Calculated properties

According to r2SCAN meta-GGA, copper diffusing interstitially in GeO2 (P3121) (α-quartz, q=+1) has a ΔEm ([0 0 1] direction) of 0.23 eV and a 3D migration energy Em (upper bound) of 0.80 eV.
At the r2SCAN meta-GGA level, YWB4(010) (Pbam) (top layer B, then B and Y) shows a perpendicular relaxation of the outermost boron atoms away from the slab's central plane of -0.16 angstrom.
According to HSE06 hybrid DFT, a fluorine atom occupying an oxygen lattice site in T-YTaO4 (I41/a) has an ε(+/0) − Ev of 4.86 eV and an Ec − ε(+/0) of 1.20 eV.
At the r²SCAN with HSE06 band edges level, Ce on Zn's site in ZnWN2 (P63/mmc) (remark: further charges may be stable) shows a ZPL energy for electron capture by the +2 charge state of 0.55 eV, a structural relaxation energy after a defect of charge +2 captures an electron of 0.13 eV, a PL band maximum ħω_max for radiative capture of a CBM electron in charge state +2 of 0.42 eV and a PL FWHM (300 K, electron capture, initial charge +2) of 0.20 eV.
According to r²SCAN+U, double perovskite Y2CoRuO6(010) (top layer 2 O, then Y) has a calculated Eg,surf of 0.51 eV.
At the HSE06 hybrid DFT level, copper diffusing interstitially in Si2N2O (orthorhombic, q=+1) (remark: this method missed its lab check) shows a barrier height for migration in the [0 0 1] direction of 0.25 eV.
According to r2SCAN meta-GGA, the (101) surface of D023 ZrAl3 (I4/mmm) (ending in Al over Al, Al and Zr and, on the other side, ending in Al over Al and Zr) has a surface energy averaged over both terminations of 1.85 J/m2 and a mean tensile surface stress averaged over in-plane directions of 1.6 N/m.
At the r2SCAN meta-GGA level, β-HfMo2O8 (C2/c) shows a formation energy per atom of -2.5 eV/atom.
According to DD-RSH-CAM, F on I's site in α-BeI2 (Ibam) has an ε(0/2-) − Ev of 5.18 eV and an Ec − ε(0/2-) of 0.71 eV.
At the r²SCAN with HSE06 band edges level, a manganese atom occupying a zinc lattice site in ordered ZnSe0.5S0.5 (P3m1) (Wyck. 1b, frac. coords. 1/3 2/3 0.48) shows an unpaired electron number in the q = 0 state of 5.
At the r²SCAN+rVV10 level, SrZnAsI (R-3m) shows a formation energy per atom of -1.2 eV/atom.
According to r²SCAN+rVV10, C6H6N4Ni (Pbcn) has a bulk layer spacing d of 5.13 angstrom and a nearest atom-pair distance across the interlayer gap of 2.18 angstrom.
At the r²SCAN+rVV10 with HSE06 band edges level, a lithium atom occupying a magnesium lattice site in ordered Mg0.5Zn0.5Se (I-42d) (remark: further charges may be stable) shows an unpaired electron number in the q = 0 state of 1 and an unpaired electron number in the q = -1 state of 0.00.
At the r2SCAN meta-GGA level, the (001) surface of BaPt2Ga2 (P21/c) (ending in half a plane of Ba over Pt) shows a perpendicular relaxation of the outermost barium atoms away from the slab's central plane of -0.21 angstrom.
At the r2SCAN meta-GGA level, LaAlH6(10-10) (R-3m) (top layer H, then 2 H and LaAl) shows a surface energy σ of 0.6 J/m2.
At the HSE06 hybrid DFT level, Cl on O's site in Au(SeO3)Cl (P-1) (site 2i at 0.34 0.65 0.05) (remark: further charges may be stable) shows an ε(+/0) − Ev of 2.01 eV and an Ec − ε(+/0) of 0.75 eV.
According to r2SCAN meta-GGA, a self-trapped electron in Ba4Sn3O10 (I4/mmm) (remark: no self-trapped carrier was found) has a self-trapping energy of 0.00 eV.
According to r2SCAN meta-GGA, a chlorine atom occupying an oxygen lattice site next to a magnesium atom occupying a zinc lattice site in ZnO has an E_bind (Cl_O[+] + Mg_Zn[0] -> (Cl_O-Mg_Zn)[+], > 0 is attractive) of -0.12 eV.
At the DD-RSH-CAM level, a thulium atom occupying a silver lattice site in ordered Ba0.5Sr0.5AgTeF (P4mm) (remark: further charges may be stable; 4f levels left out) shows an ε(2+/+) − Ev of 2.04 eV, an Ec − ε(2+/+) of 0.83 eV, an ε(+/0) − Ev of 2.21 eV, an Ec − ε(+/0) of 0.65 eV, an ε(0/2-) − Ev of 2.57 eV and an Ec − ε(0/2-) of 0.29 eV.
At the HSE06 hybrid DFT level, a sulfur atom occupying a carbon lattice site in 3C-SiC shows a net spin moment at charge +2 of 0 Bohr magnetons.
At the HSE06 hybrid DFT level, a carbon atom occupying a silicon lattice site next to a vacancy on the oxygen sublattice in low quartz (SiO2) (remark: C_Si–v_O(+2) may not be converged) shows a net spin moment at charge +2 of 0 Bohr magnetons.
According to r²SCAN with HSE06 band edges, beryllium on the silicon site in Ag2BeSiS4 (I-4) (remark: further charges may be stable) has an ε(-/2-) − Ev of 1.32 eV and an Ec − ε(-/2-) of 2.06 eV.
According to r²SCAN with HSE06 band edges, a vacancy on the sulfur sublattice in RbCu2VS4 (Ama2) (4b site (0.25, 0.3, 0.51), under growth conditions most favorable to the defect) (remark: further charges may be stable) has a formation energy with the Fermi level at midgap of 1.95 eV.
According to r²SCAN+rVV10, K3GaTe3(011) (P21/c) (top layer Te, then K and Ga, from the bulk band edges) has an electron affinity χ of 3.0 eV.
As measured, TiO (phase not stated) has a work function of 4.7 eV (photoemission spectroscopy). According to r2SCAN meta-GGA, the (001) surface of alpha-TiO (C2/m) (ending in O over TiO) has a WF of 4.0 eV.
According to r2SCAN meta-GGA, ZnMnScS4(101) (Imma) (top layer a half-occupied layer of S, then Zn) has a WF of 6.3 eV.
According to r2SCAN meta-GGA, La3Fe2O10 (C2/m) has a local magnetic moment on Fe of 2.24 Bohr magnetons.
When CdSnP2 (I-42d) is measured, the band gap is 1.23 eV (77 K, direct, A transition, photoluminescence) and the band gap is 1.16 eV (chalcopyrite). According to r²SCAN+rVV10, chalcopyrite CdSnP2 (I-42d) has a calculated direct gap Eg^dir of 0.81 eV and a calculated fundamental gap including spin–orbit effects of 0.81 eV.
At the r²SCAN+rVV10 with HSE06 band edges level, a vacancy on the selenium sublattice in Mg4SnSe6 (Cc) (Wyck. 4a, frac. coords. 0.12 0.27 0.29) (remark: further charges may be stable) shows an ε(2+/0) − Ev of 0.65 eV and an Ec − ε(2+/0) of 2.03 eV.
According to r2SCAN meta-GGA, diffusion of gallium-site aluminum via gallium vacancies in Ga2O3 (C2/m) (β-phase, q=-3) (remark: r2SCAN's barrier changed by -0.31 eV from the smaller supercell to the larger, so it may not be converged in the cell's size) has a ΔEm ([0 1 0] direction) of 2.20 eV, a highest transition state energy for dopant hopping of 2.20 eV, an upper-bound migration energy Em parallel to the (0 0 1) plane of 2.75 eV and a 3D migration energy Em (upper bound) of 2.77 eV.
According to HSE06 hybrid DFT, MnIn2Cl2F2 (C2/m) has a calculated monolayer energy gap of 3.30 eV.
According to r²SCAN+rVV10, C9H10HoNO9 (P-1) (remark: 4f levels left out) has an exfoliation energy (E_exf) of 43.2 meV/Å², an E_exfoliation of 43 meV/atom, an ionisation energy I of the free-standing layer of 4.95 eV and a 1L electron affinity of 1.79 eV.